DFT results

r2SCAN meta-GGA run on L12 Fe3Al in Pm-3m finished: density = 6.70 g/cc, energy above the convex hull of competing phases = 12 meV per atom, cohesive energy = 4.58 eV per atom; vs experiment: Fe3Al (Fm-3m): density 6.72 g/cm³
r²SCAN+rVV10 run on rhombohedral LuSbTe₃ in No. 166 finished: shear modulus μ = 18 GPa, Young's modulus = 44 GPa
r2SCAN meta-GGA run on orthorhombic Pt₃CdO₆ in No. 65, (021)-oriented surface finished: ionization energy = 5.7 eV
r²SCAN+rVV10 run on rhombohedral Rh₃CoBi₄Te₄ in No. 146, (123̄2)-oriented surface, nonmagnetic calculation (remark: may be polar) finished: γ_surf = 1.1 J/m²
r2SCAN meta-GGA run on Th6Mn23-type Co₂₃Hf₆ finished: heat of formation = -0.2 eV per atom
r²SCAN, of the electrons alone, at long wavelengths run on triclinic TiZr₁₅Zn₁₆N₃₂ in No. 1 finished: double refraction = 0.114, RI = 2.626
r2SCAN meta-GGA run on TiWB4 in Immm finished: density = 8.89 g/cc, energy above the convex hull of competing phases = 87 meV per atom, cohesive energy = 6.89 eV per atom, electronic density of states at the Fermi level N(E_F) = 0.31 per eV per atom
r²SCAN+rVV10 run on CuAu-I ordered InGaAs2 in P-4m2, temperature: 300 finished: r2SCAN Boltzmann-transport lattice thermal conductivity κ_l along the best-conducting direction at 300 K = 21.86 W/(m·K), direction-averaged phonon thermal conductivity of the isotopically pure crystal at 300 K from the Boltzmann transport equation with r2SCAN = 21.06 W/(m·K), fractional four-phonon contribution to the inverse lifetime of heat-carrying phonons at 300 K from Boltzmann transport theory at the r2SCAN level = 12.0 %, phonon mean free path at 50% cumulative lattice thermal conductivity at 300 K (BTE, r2SCAN) = 229.8 nm, r2SCAN-BTE κ_l ∥ a at 300 K = 21.86 W/(m·K), b-axis κ_l at T = 300 K obtained by solving the BTE with the r²SCAN functional = 21.86 W/(m·K); vs experiment: In0.5Ga0.5As (alloy, F-43m): thermal conductivity 0.05 W/(cm K), or 5 W/(m K) (polycrystal, lattice part, minimum of the alloy series)
DFT (PBEsol) run on cubic NbHfBa₂O₆ in No. 225, (111)-oriented surface finished: WF = 3.3 eV
r2SCAN meta-GGA run on monoclinic In₂O₃ in No. 12 finished: heat of formation = -1.8 eV per atom; vs experiment: In2O3 (Ia-3): formation enthalpy -930.9 kJ/mol (298 K)
r²SCAN+rVV10 run on trigonal InCa₂S₃ in No. 164, (101̄2)-oriented surface finished: ionization energy = 4.2 eV
r2SCAN meta-GGA run on rhombohedral Ir₇SnCuBi₄Te₃Se₈ in No. 146 finished: shear modulus μ = 69 GPa, Young's modulus = 173 GPa